## monoclinic HfO2 (P21/c), F on O's site next to Ti on Hf's site, charge 0, spin 1/2, on the O site with 3 Hf at a mean 2.08 Å, about C1 symmetry, nucleus: Hf with 7 O at 2.05 to 2.26 Å, 3.57 Å from the atom with the most spin
r²SCAN on HSE06 geometries results
remark: hardly checked against measurements for such a metal; the isotropic part lacks core polarization
isotropic ¹⁷⁷Hf hyperfine coupling a: 3.22 MHz
axial ¹⁷⁷Hf hyperfine coupling b (A∥ = a + 2b): 0.15 MHz